Simulation summary

Formula  Space group  Case  Theory  Remark  Net spin on the atom (in its Voronoi cell) [electrons]
diamond cubic Si  Fd-3m  Se on Si's site next to a vacancy of Si, charge -1, spin 1/2, about Cs symmetry, nucleus: Si with 3 Si at 2.36 to 2.43 Å, with the most spin, mean of 2 alike  PBEsol on HSE06 geometries  not a gapped ground state in this method; sensitive to the k-mesh  0.132